[PBE0-D3(BJ)//ωB97X-D3(BJ)] dissociative electron attachment to gas-phase OsS2 yielding S⁻ and OsS (remark: not checked against measurements): thermodynamic threshold (T = 0 K) = 2.85 eV
[PBE0-D3(BJ)//ωB97X-D3(BJ)] P⁻ formation via the gas-phase ion-pair process P(SiH3) + e → P⁻ + SiH3⁺ + e (remark: not checked against measurements): thermodynamic threshold (T = 0 K) = 10.15 eV
[B2GP-PLYP-D3(BJ)//ωB97X-D3(BJ)] gas-phase electron-impact dissociative ionization SiHFClI + e⁻ → F⁺ + SiHClI + 2e⁻ (remark: not checked against measurements): thermodynamic threshold (T = 0 K) = 23.77 eV
[B2GP-PLYP-D3(BJ)//ωB97X-D3(BJ)] polar dissociation of an isolated FeF(CO) molecule to Fe(CO)⁺ and F⁻ by electron impact (remark: not checked against measurements; spin-contaminated): thermodynamic threshold (T = 0 K) = 9.00 eV
[B2GP-PLYP-D3(BJ)//ωB97X-D3(BJ)] gas-phase dissociative electron attachment e⁻ + AlMeI2 → AlMeI⁻ + I (remark: not checked against measurements): thermodynamic threshold (T = 0 K) = 1.83 eV
[ωB97M-V//ωB97X-D3(BJ)] gas-phase electron-impact dissociative ionization ReO2(NH2) + e⁻ → NH2⁺ + ReO2 + 2e⁻ (remark: not checked against measurements): thermodynamic threshold (T = 0 K) = 15.83 eV
[r2SCAN-D4//ωB97X-D3(BJ)] gas-phase electron-impact dissociative ionization InCl(OH2) + e⁻ → Cl⁺ + In(OH2) + 2e⁻ (remark: not checked against measurements): thermodynamic threshold (T = 0 K) = 17.69 eV
[r2SCAN-D4//ωB97X-D3(BJ)] the gas-phase dissociative electron attachment e⁻ + MoBr(CO) → MoBr⁻ + CO (remark: not checked against measurements): thermodynamic threshold (T = 0 K) = 0.34 eV
[PBE0-D3(BJ)//ωB97X-D3(BJ)] gas-phase ion-pair formation e⁻ + nBuSH → CH3CH2CH2CHSH⁺ + H⁻ + e⁻, parent molecule: 1-butanethiol (remark: not checked against measurements): thermodynamic threshold (T = 0 K) = 9.96 eV
[PBE0-D3(BJ)//ωB97X-D3(BJ)] gas-phase ion-pair formation e⁻ + HfF2(NMe2) → HfF2⁺ + NMe2⁻ + e⁻ (remark: not checked against measurements): thermodynamic threshold (T = 0 K) = 11.15 eV
[CCSD(T)//ωB97X-D3(BJ)] gas-phase dissociative ionization e⁻ + NsBu2 → CH3CH2CHNCH(CH3)CH2CH3⁺ + CH3 + 2 e⁻, parent molecule: di-sec-butylaminyl radical (remark: not checked against measurements): thermodynamic threshold (T = 0 K) = 9.24 eV
[ωB97M-V//ωB97X-D3(BJ)] gas-phase ion-pair formation e⁻ + Si(NEtMe)(OMe)2 → Si(NEtMe)(OMe)⁺ + OCH3⁻ + e⁻ (remark: not checked against measurements): thermodynamic threshold (T = 0 K) = 9.09 eV
[PBE0-D3(BJ)//ωB97X-D3(BJ)] gas-phase electron-impact dissociative ionization e + CH2=NH → H⁺ + HCNH + 2e, parent molecule: methanimine: thermodynamic threshold (T = 0 K) = 17.56 eV
[B2GP-PLYP-D3(BJ)//ωB97X-D3(BJ)] the gas-phase dissociative ionization e⁻ + MoO2Cl2(OMe2) → MoO2Cl(OMe2)⁺ + Cl + 2 e⁻ (remark: not checked against measurements): thermodynamic threshold (T = 0 K) = 10.63 eV
[r2SCAN-D4//ωB97X-D3(BJ)] gas-phase ion-pair formation e⁻ + AlF3(py) → AlF2(py)⁺ + F⁻ + e⁻, py: pyridine (remark: not checked against measurements): thermodynamic threshold (T = 0 K) = 9.40 eV
[r2SCAN-D4//ωB97X-D3(BJ)] gas-phase dissociative ionization e⁻ + GeH2(NCMe) → GeH2 + MeCN⁺ + 2 e⁻, NCMe: acetonitrile (remark: not checked against measurements): thermodynamic threshold (T = 0 K) = 12.50 eV